Computed values

We ran r2SCAN+rVV10 on Sc6Bi5Sb [C2/m] and found that its states at the Fermi level per eV per atom of its element (Sc 3d) is 0.22, its states at the Fermi level per eV per atom of its element (Bi 6s) is 0.001, its states at the Fermi level per eV per atom of its element (Bi 6p) is 0.078, its states at the Fermi level per eV per atom of its element (Sb 5s) is 0.001 and its states at the Fermi level per eV per atom of its element (Sb 5p) is 0.064.
When CePt2 [Fd-3m] is calculated with r2SCAN meta-GGA, the states at the Fermi level per eV per atom of its element (Ce 5d) is 0.30, the states at the Fermi level per eV per atom of its element (Ce 4f) is 0.59 and the states at the Fermi level per eV per atom of its element (Pt 5d) is 0.10.
When triclinic Ni2Ti13 [P-1, no. 2] is calculated with r2SCAN meta-GGA, the states at the Fermi level per eV per atom of its element (Ti 3d) is 0.95 and the states at the Fermi level per eV per atom of its element (Ni 3d) is 0.43.
When monoclinic La8C8Cl5 [P2_1/c, no. 14] is calculated with r2SCAN meta-GGA, the states at the Fermi level per eV per atom of its element (La 5d) is 0.44, the states at the Fermi level per eV per atom of its element (La 4f) is 0.11, the states at the Fermi level per eV per atom of its element (C 2p) is 0.24 and the states at the Fermi level per eV per atom of its element (Cl 3p) is 0.018.